DFT results

c-boron nitride, interstitial zinc atom (Zn_i), charge state q = 0 / DFT (r2SCAN) / on-site force constant of Zn (softest direction) 25.5 eV/Å² / on-site force constant of Zn (intermediate direction) 31.7 eV/Å² / on-site force constant of Zn (stiffest direction) 34.5 eV/Å²